Computed values

| Compound | Case | Functional | Remark | Result |
|---|---|---|---|---|
| amorphous SiO2 with 4.1 OH/nm² | MoO2Cl2 adsorbed on a full inhibitor layer of phenylphosphonic acid (bound by PhPO3H2 + OH* → PC6H6O3* + H2O; 3.4 per nm²), 1.45 nm² periodic slab, gas held at 10 Pa | transition-state theory on rev-vdW-DF2//r2SCAN+rVV10 | not checked against measurements; one patch of a glass that a learned potential made; the slab has a lower form; with estimated vibrations | common logarithm of the fraction of sites occupied by the intact molecule at equilibrium at 400 °C, disregarding reactions -7.7 |
| bare W(110) | (tert-butylimido)tris(dimethylamido)tantalum adsorbed on a full inhibitor layer of butanethiol (bound by BuSH → C4H9S* + ½ H2; 6.1 per nm²), 1.48 nm² cell, gas at 10 Pa | transition-state theory on optB88-vdW//r2SCAN+rVV10 | not checked against measurements; with estimated vibrations | common logarithm of the fraction of sites occupied by the intact molecule at equilibrium at 250 °C, disregarding reactions -9.1 |
| adsorbate-free amorphous HfO2 | tricarbonyl(trimethylenemethane)ruthenium adsorbed on a full inhibitor layer of (dimethylamino)trimethylsilane (bound by SiMe3(NMe2) → SiC3H9* + C2H6N*; 0.8 per nm²), 1.19 nm² periodic slab, gas held at 10 Pa | transition-state theory on r2SCAN+rVV10 | not checked against measurements; one patch of a glass that a learned potential made; with estimated vibrations | common logarithm of the fraction of sites occupied by the intact molecule at equilibrium at 250 °C, disregarding reactions -4.2 |
| TiN (100), bare | MoO2Cl2 adsorbed on a full inhibitor layer of butanoic acid (bound by nPrCOOH → C4H7O2* + ½ H2; 5.6 per nm²), 1.78 nm² periodic slab, gas held at 10 Pa | transition-state theory on r2SCAN+rVV10 | not checked against measurements; the adsorbed precursor is ionized, so this holds only at about one per cell; with estimated vibrations | common logarithm of the fraction of sites occupied by the intact molecule at equilibrium at 400 °C, disregarding reactions -7.5 |
| Ru(0001), with a quarter layer of O in hcp hollows (2×2) | tricarbonyl(trimethylenemethane)ruthenium adsorbed on a full inhibitor layer of aniline (bound by aniline → C6H6N* + ½ H2; 4.0 per nm²), less one molecule per cell,, 1.76 nm² cell, gas at 10 Pa | transition-state theory on r2SCAN+rVV10 | not checked against measurements; with estimated vibrations | common logarithm of the fraction of sites occupied by the intact molecule at equilibrium at 250 °C, disregarding reactions -4.5 |